{"compound": "Li₄Rb₄SeSTe₂", "space_group": "I4mm, #107", "method": "DFT (r2SCAN)", "formation energy [eV per atom]": -1.30}
{"compound": "Au₂CoSc₃", "space_group": "P4/mmm, #123", "method": "DFT (LDA)", "remark": "doubtful: it includes the strain energy of another functional's geometry", "formation energy [eV per atom]": -0.69}
{"compound": "rhombohedral CuLaO₃", "system": "scandium on the lanthanum site, on 1 of 8 sublattice sites", "method": "HSEsol", "electronic density of states near the Fermi level (within about 0.4 eV) [states/eV per atom]": 0.187}
{"compound": "B4 magnesium sulphide", "system": "(112̄0) face, 10.1 Å thick film", "method": "DFT (LDA)", "VBM depth below vacuum [eV]": 6.67}
{"compound": "sodium tetrahydroborate", "space_group": "P4₂/nmc, #137", "system": "(0 0 1) face, 11.6 Å thick film", "method": "GW (G₀W₀@r2SCAN)", "remark": "doubtful", "computed minimum direct band gap [eV]": 9.256}
{"compound": "MnNiF6", "space_group": "R-3", "system": "(11-20) surface, 12.4 Å film", "method": "DFT (PBEsol)", "total magnetic moment per atom [μB/atom]": 0.62}
{"compound": "Sn₄Au₃InSr₂", "space_group": "P4̄m2, #115", "method": "optPBE-vdW", "average volume per atom [A^3/atom]": 26.9}
{"compound": "Sn₄Cu₂ZrHf", "space_group": "P4mm, #99", "system": "scandium on the zirconium site, on 1 of 4 sublattice sites", "method": "DFT (PBEsol)", "electronic density of states near the Fermi level (within about 0.4 eV) [states/eV per atom]": 0.429}
{"compound": "NbMo", "space_group": "Fd-3m", "system": "(001) surface, 12.8 Å film", "method": "PET-OMat-S (machine-learned potential)", "E_surf [J m⁻²]": 2.85}
{"compound": "Ga₅InS₆", "space_group": "P3m1, #156", "system": "aluminum on the indium site, on 1 of 4 sublattice sites", "method": "MACE-MPA-0+D3(BJ) (machine-learned potential)", "ΔE_sub [eV]": -0.91}
{"compound": "zincblende boron phosphide", "system": "platinum on the boron site, on 1 of 27 sublattice sites", "method": "DFT (r2SCAN)", "cell length a [angstrom]": 4.571, "average bond length at the dopant site (4 nearest neighbors) [angstrom]": 2.214, "relative change in volume per atom [%]": 2.317}
{"compound": "GaZr₄C₂P", "space_group": "P6̄m2, #187", "method": "hybrid DFT (HSE06)", "remark": "doubtful: it includes the strain energy of another functional's geometry", "formation energy [eV per atom]": -1.06}
{"compound": "PtCoFe₂", "space_group": "I4̄m2, #119", "system": "neutral iron-on-platinum antisite, 36-atom supercell, referenced to the pure elements", "method": "DFT (PBEsol)", "E_f [eV]": 0.86}
{"compound": "Bi₃AuCa₄", "space_group": "P4/mmm, #123", "system": "mercury on the gold site, on 1 of 4 sublattice sites", "method": "r2SCAN+SOC", "ΔE_sub [eV]": 0.30}
{"compound": "Hg₈TaZr₇", "space_group": "I4/mmm, #139", "system": "pair in the middle configuration", "method": "PET-OMat-S (machine-learned potential)", "pair interaction energy (negative = attractive) [eV]": -0.045}
{"compound": "InZnNiTi", "space_group": "F4̄3m, #216", "system": "neutral titanium-on-nickel antisite, 32-atom supercell, referenced to the pure elements", "method": "DFT (PBEsol)", "E_f [eV]": 0.96}
{"compound": "In6P2AsSb3", "space_group": "Pmm2", "system": "neutral As-on-P antisite (site 2 of 2), 24-atom cell, from the pure elements", "method": "MACE-MPA-0+D3(BJ) (machine-learned potential)", "E_f [eV]": -0.07}
{"compound": "BaLuAuTe3", "space_group": "Cmcm", "method": "DFT (PBEsol)", "ρ_calc [g/cm³]": 8.227, "average nearest-neighbor distance [angstrom]": 2.911, "cell length a [angstrom]": 4.378, "b [angstrom]": 14.71, "unit cell dimension c [angstrom]": 11.19, "average bond length from Lu to its 6 closest atoms [angstrom]": 3.039}
{"compound": "hexagonal SnFe₃", "system": "silicon on the tin site, 16.7% Si doping", "method": "DFT (r2SCAN)", "electronic density of states near the Fermi level (within about 0.4 eV) [states/eV per atom]": 0.542, "spin polarization near the Fermi level [%]": -31.35, "cell spin magnetic moment [Bohr magnetons]": 47.41, "largest single-site spin moment (m_max) [Bohr magnetons]": 2.783}
{"compound": "Ba₄SbBiO", "space_group": "I4mm, #107", "system": "tellurium on the antimony site, on 1 of 5 sublattice sites", "method": "DFT (r2SCAN)", "computed max. energy gap near E_F [eV]": 0.984, "computed E_gap (HOMO-LUMO) [eV]": 0.000}
{"compound": "NiCo₂Ti₂Si₄", "space_group": "P3̄m1, #164", "system": "(112̄0) face, 7.6 Å thick film", "method": "hybrid DFT (HSE06)", "remark": "doubtful: it includes the strain energy of another functional's geometry", "E_surf [J m⁻²]": 1.97}
{"compound": "ZrAu2Al", "space_group": "Fm-3m", "system": "(110) surface, 9.3 Å film", "method": "DFT (r2SCAN)", "E_vac − E_F [eV]": 4.55}
{"compound": "Al₃Co₂Ir", "space_group": "P4/mmm, #123", "system": "neutral aluminum-on-cobalt antisite, supercell of 24 atoms", "method": "DFT (r2SCAN)", "electronic density of states near the Fermi level (within about 0.4 eV) [states/eV per atom]": 0.265, "spin polarization near the Fermi level [%]": 23.94, "cell spin magnetic moment [Bohr magnetons]": 3.986, "largest single-site spin moment (m_max) [Bohr magnetons]": 0.895}
{"compound": "Y2FeIr4P3", "space_group": "C222", "system": "Ru substituting for Ir (site 2 of 3), 1 in 12", "method": "PBEsol+DMFT", "maximum long-time d-shell magnetic moment in the paramagnetic phase [Bohr magnetons]": 2.166, "largest instantaneous d-electron local moment [Bohr magnetons]": 2.487}
{"compound": "TaCo", "space_group": "Cmcm", "method": "HISS", "electronic density of states near the Fermi level (within about 0.4 eV) [states/eV per atom]": 0.582}
{"compound": "T′-lanthanum cuprate", "space_group": "I4/mmm, #139", "system": "europium on the lanthanum site, on 1 of 10 sublattice sites", "method": "DFT (PBEsol)", "electronic density of states near the Fermi level (within about 0.4 eV) [states/eV per atom]": 0.357, "spin polarization near the Fermi level [%]": 51.24, "cell spin magnetic moment [Bohr magnetons]": 5.735, "largest single-site spin moment (m_max) [Bohr magnetons]": 5.888}
{"compound": "Zn₂Ag₃F₈", "space_group": "C2/m, #12", "system": "(1 1 0) face, 11.1 Å thick film", "method": "DFT (PBEsol)", "E_surf [J m⁻²]": 0.23}
{"compound": "VRuO3", "space_group": "P-1", "system": "(010) surface, 16.9 Å film", "method": "DFT (r2SCAN)", "remark": "doubtful", "average nearest-neighbor distance [angstrom]": 1.924, "separation of the film's two opposite outermost atomic planes [angstrom]": 16.57, "min. internuclear distance [angstrom]": 1.707}
{"compound": "Sc3BiSbTe", "space_group": "C2", "method": "DFT (r2SCAN)", "average volume per atom [A^3/atom]": 26.1}
{"compound": "YIr2GaSi", "space_group": "P4/nmm", "system": "Lu substituting for Y, 1 in 8", "method": "DFT (PBEsol)", "ΔE_sub [eV]": 0.15}
{"compound": "MnBa₂O₃", "space_group": "C2/c, #15", "method": "DFT (r2SCAN)", "remark": "not the ground state", "formation energy [eV per atom]": -2.53}
{"compound": "AlPt₇", "space_group": "Fm3̄m, #225", "system": "gallium on the aluminum site, on 1 of 4 sublattice sites", "method": "DFT (r2SCAN)", "ΔE_sub [eV]": 0.93}